DFT results

Mg₃ZnO₄ (R3m), silver on the magnesium site (AgMg) (site 2 of 6), 5.56% Ag doping / r²SCAN / total magnetic moment per cell 1 Bohr magnetons / largest on-site spin moment 0.382 Bohr magnetons
CaMn2NAs (Cmcm), neutral As vacancy, 30-atom cell / r²SCAN / total magnetic moment per cell 1 Bohr magnetons / largest on-site spin moment 3.467 Bohr magnetons
RbFeS2O8 (P-3), neutral S vacancy, 36-atom cell / r²SCAN (remark: not the ground state; doubtful: two programs disagree under PBEsol) / total magnetic moment per cell 15 Bohr magnetons
inverse spinel NiAl₂O₄ (Imma), neutral aluminum antisite on the nickel site (AlNi), 28-site supercell / PBEsol / total magnetic moment per cell 5 Bohr magnetons / largest on-site spin moment 1.414 Bohr magnetons